compound  symmetry  system  theory  remark  result
ScNiCuAl  No. 164  -  r2SCAN+rVV10  -  cell volume per atom 14.7 A^3/atom
Si3CSe8  C2  -  PBEsol  -  cell volume per atom 28.7 A^3/atom
Sr2CaGa2As4  No. 12  -1.2% equibiaxial strain in (001)  r2SCAN  -  unit-cell edge length a 15.49 Å; b 4.065 Å; lattice parameter c 7.526 Å; theoretical density 4.845 g cm⁻³; average nearest-neighbor distance 2.667 Å; shortest Ca–X distance (X in the first shell) 2.959 Å
C6H4N2O  No. 14  at a pressure of 2 GPa  r2SCAN+D3(BJ)  doubtful  harmonic mean of the directional hole effective masses 3.434 m_e
UOsB4  Cmmm  -  PBEsol  doubtful: the average over energy may be far from the value at the Fermi level itself, and can even change the other way  near-Fermi-level density of states (DOS, window half-width ≈ 0.4 eV) 0.863 states/eV per atom
RhCo5Ni4  No. 156  -  r2SCAN  -  net magnetization 1.27 Bohr magnetons per atom
CaPdCuGa2  I-4m2  at 2.5 GPa  r2SCAN  -  near-Fermi-level density of states (DOS, window half-width ≈ 0.2 eV) 0.448 states/eV per atom
TiSnPtS6  No. 156  in the ZrSnPtS6 lattice  rev-vdW-DF2  doubtful: the gap is so narrow that the bands may be inverted  harmonic mean of the directional hole effective masses 1.301 m_e
SrPbGe2O6  No. 225  -  SCAN0  -  calculated Eg (direct) 2.988 eV
SrMgPd2Cd  No. 119  -  HSE06  -  cell volume per atom 22.7 A^3/atom
C9H8ClNO3  P-1  at 3 GPa  r2SCAN+D3(BJ)  -  electron band mass 2.26 m_e
La2YScO6  P21/c  +0.8% biaxial strain in the (001) plane  r2SCAN  -  elastic strain energy 1.438 meV per atom; avg. in-plane stress (+ = tension) 2.200 GPa
NdSb2O4Cl  No. 123  -  N12  -  highest spin magnetic moment among all atomic sites 2.887 Bohr magnetons
Zr3AlN  Cmcm  -1.5% uniaxial strain along [001]  HSEsol  -  near-Fermi-level density of states (DOS, window half-width ≈ 0.2 eV) 0.392 states/eV per atom; elastic strain energy 2.827 meV per atom; axial stress under uniaxial loading (tensile positive) -3.641 GPa
CrIr4  No. 87  -  r2SCAN  -  near-Fermi-level density of states (DOS, window half-width ≈ 0.2 eV) 0.893 states/eV per atom
Lu6O3N2  No. 12  +0.75% equibiaxial strain in (100)  PBEsol  -  cell volume per atom 14.1 A^3/atom